Computed values

Formula, Space group, Theory, Remark, Result
Bi1 Cl6 Li1 Na2, "R3, No. 146", HLE16, doubtful, hole mass (harmonic mean over directions) 5.809 m_e
N3 W1 Y1, "Pm, No. 6", PBEsol, -, hole mass (harmonic mean over directions) 0.369 m_e; shear modulus (Hill average) 42.72 GPa; Young's modulus (Hill average) 116.2 GPa; Poisson's ratio (Hill average) 0.360; longitudinal speed of sound in a polycrystal 5.282 km/s
S4 Se2 Te1 Zn7, "Cm, No. 8", PBEsol+D3(BJ), -, hole mass (harmonic mean over directions) 0.359 m_e
Ba4 H4 Se1 Te1, "Cmmm, No. 65", r2SCAN, doubtful, hole mass (harmonic mean over directions) 1.751 m_e
Cd1 S2 Se2 Zn3, "P3m1, No. 156", r2SCAN, -, hole mass (harmonic mean over directions) 0.363 m_e
Ge4 S2 Se1 Te1, "Cm, No. 8", PBEsol, doubtful: the gap is so narrow that the bands may be inverted, hole mass (harmonic mean over directions) 0.415 m_e
Bi2 Na1 O6 Y1, "R3, No. 146", PBEsol, -, hole mass (harmonic mean over directions) 1.478 m_e; shear modulus (Hill average) 43.50 GPa; Young's modulus (Hill average) 114.1 GPa; elastic constant C11 182.7 GPa; elastic constant C12 91.64 GPa
As1 Cs1 Mg1, "P4/nmm, No. 129", r2SCAN, doubtful, hole mass (harmonic mean over directions) 0.749 m_e
Cd4 Hg1 S5, "R3m, No. 160", WC, -, hole mass (harmonic mean over directions) 0.246 m_e
Cs2 O4 Rb2 Th1, "C2/m, No. 12", r2SCAN, doubtful, hole mass (harmonic mean over directions) 2.303 m_e
Au2 Cs3 Rb1 Sb2, "Pm, No. 6", EV93, -, hole mass (harmonic mean over directions) 1.427 m_e
Mg1 O16 W4 Zn3, "P2, No. 3", PBEsol, doubtful, hole mass (harmonic mean over directions) 2.785 m_e
Li4CuNCl2, Immm, r2SCAN, doubtful, hole mass (harmonic mean over directions) 1.068 m_e
Pb2 Se3 Sr1, "P-3m1, No. 164", AM05, -, hole mass (harmonic mean over directions) 0.247 m_e
Be1 Cd1 Hg2 Te4, "I-4, No. 82", r2SCAN, -, hole mass (harmonic mean over directions) 0.161 m_e
SrCaCdI6, P312, mBEEF, -, hole mass (harmonic mean over directions) 0.998 m_e